Simulation summary

DFT-PBE predicts that a neutral Ag vacancy (next to 8 Ag, 1 Bi, 1 Ga and 2 In) in Ag9InGaBi (P3) (36-atom cell, from the pure elements) has a formation energy of 0.46 eV. PBE+D3(BJ) gives Mg2BrCl3 (Cm) a density of 2.796 g/cm³, a mean distance to the nearest neighbour of 2.529 Å, a lattice constant a of 13.56 Å, a lattice constant b of 3.670 Å, a lattice constant c of 6.343 Å and a β of the conventional cell of 117.8 °.